DFT results

gas-phase reaction AlMe → Al + Me by PBE0-D3(BJ) → Al-C distance to the leaving ligand in the reactant 1.987 Å, total Wiberg-Mayer bond order to the leaving ligand 0.87, relaxed force constant of the bond that breaks 189 N/m, Bader charge on the leaving ligand in the reactant -0.80 e, electronic dissociation energy to unrelaxed fragments 335 kJ/mol